Calculated properties

| Formula | Functional | Remark | Gibbs adsorption energy within the harmonic approximation at 200 °C and 10 Pa [eV] | Gibbs adsorption energy within the harmonic approximation at 300 °C and 10 Pa [eV] | Gibbs adsorption energy within the harmonic approximation at 400 °C and 10 Pa [eV] |
|---|---|---|---|---|---|
| RuO$_{2}$/RuAl(100) (Al-terminated) | optB88-vdW//rev-vdW-DF2 | the same calculation in rev-vdW-DF2 missed its lab check on binding energies | -5.07 | -4.80 | -4.53 |
| SiCl$_{3}$CH$_{2}$CHCH$_{2}$ on the Co/Si-terminated (110) surface of CoSi$_{2}$ | rev-vdW-DF2 | this method missed its lab check on binding energies | 0.13 | 0.44 | 0.75 |
| AlCl3* on Mo(321) | RPBE//rev-vdW-DF2 | the same calculation in rev-vdW-DF2 missed its lab check on binding energies; some starts fell apart, so it may be short-lived | -0.95 | -0.70 | -0.45 |
| MoO$_{2}$Br$_{2}$/Mo$_{3}$Si(110) (Si-terminated) | RPBE//rev-vdW-DF2 | the same calculation in rev-vdW-DF2 missed its lab check on binding energies | 0.15 | 0.45 | 0.74 |